DFT results

Task: estimate the RPBE ΔSCF on r2SCAN+rVV10 geometries result for a surface Ir atom (bonded to 9 Ir, and to C and W of the adsorbate; 0.2 Å above the adsorbate-free surface's top heavy atom; one of 2 alike) beside the adsorbed product of the step W(CO)6 → W(CO)5* + CO* on bare Ir(111) (coverage 0.98 per nm²) (remark: its lab check passed, but had no case like this; the product may have lower forms).
Answer: Ir 4f7/2 core-level binding energy (CLBE, Fermi-level reference, aligned to one measured peak) 60.61 eV and XPS chemical shift of Ir 4f7/2 from the substrate component -0.20 eV